Simulation summary

According to PBEsol, orthorhombic Pb3GeSn2 (space group Imm2) has a volume of 35.8 Å^3/atom. At the r2SCAN level, monoclinic Zr4Al2SbP (space group Pm) ((001)-plane biaxial strain: +3%) shows a density of states within about 0.2 eV of the Fermi energy of 0.287 states/eV per atom. According to SevenNet-0 (machine-learned potential), CaZnFe4O8 (space group R3m) (-1.5% uniaxial strain along [1-100]) has a strain-induced change in total energy of 1.280 meV atom⁻¹ and a uniaxial normal stress (compression negative) of -2.299 GPa. At the PBE level, orthorhombic intermetallic TiCoCu2 (space group Pmmm) shows a volume of 12.5 Å^3/atom. According to PBEsol, orthorhombic ordered W0.5Mo0.5O3 (space group Pmm2) has an a-axis lattice constant of 3.757 Å, a unit-cell edge length b of 7.471 Å, a c lattice constant of 3.954 Å, a theoretical density of 5.623 g/cm^3 and a mean distance to the closest neighbouring atom of 1.812 Å. At the HSE06 level, cubic Si5C3 (space group P-43m) shows a calculated band gap of 0.00 eV. At the PBE+D3(BJ) level, trigonal TiSnS4 (titanium tin sulfide) (space group P-3m1) (remark: without LO-TO splitting) shows a maximum zone-center phonon frequency (no LO-TO splitting) of 372 1/cm. In the lab, ScN (Fm-3m) shows a band gap of 0.9 eV. According to HSE06, zinc blende scandium nitride has a calculated band gap of 3.60 eV. At the PET-OMat-S (machine-learned potential) level, hexagonal Rb6MnO4 (rubidium manganese oxide) (space group P63mc) (remark: not the ground state) shows a minimum optical phonon frequency ω_min at the Γ point (imaginary modes negative) of 31.80 1/cm. At the PBE+D3(BJ) level, trigonal Li2AgHF2 (space group P-3m1) ((0001)-plane biaxial strain: -0.75%) shows a strain-induced change in total energy of 0.433 meV atom⁻¹ and an avg. in-plane stress (+ = tension) of -0.926 GPa. According to PBEsol, cubic La3MnBr3 (lanthanum manganese bromide) (space group Pm-3m) (spin-polarized, FM) has a density of states within about 0.4 eV of the Fermi energy of 0.926 states/eV per atom, a spin polarisation of the electronic states near the Fermi level of -6.24 % and a maximum local spin moment of 2.411 μ_B. At the SevenNet-l3i5 (machine-learned potential) level, trigonal CdMg2O3 (cadmium magnesium oxide) (space group P3m1) shows a formation energy from the elements of -2.03 eV per atom.